DFT results

With DFT-r2SCAN, we obtain for polar orthorhombic (Pca21) ZrO₂ with La on 12.5% of the cation sites and F on 6.25% of the anion sites (stress-free, one quasi-random Zr28La4O60F4 cell, uniform polarization reversal through the tetragonal structure) (remark: not checked against measurements) a polarisation switching barrier of 43.9 meV per formula unit, a ΔE between final and initial polarization states, E_final − E_initial, with dopants kept on their original sites of 33.7 meV per formula unit and a half the switched polarization along c of 39.8 μC/cm2. Calculations on the etch step (*Ge)SiCl3 + *Ge-Cl → *Ge-*Ge + SiCl4(g) (SiCl4 leaving, with a neighbour's Cl; once the site has reacted with 2 Cl2; Ge in place of three of the site's Si neighbours) on Si(100)-(2×1), with one Cl on each dimer atom (1.18 nm² cell) with r2SCAN+rVV10 (remark: includes the strain of a crowded layer; other bonds change too) yield a ΔZPE for the step to the separated products of -0.03 eV.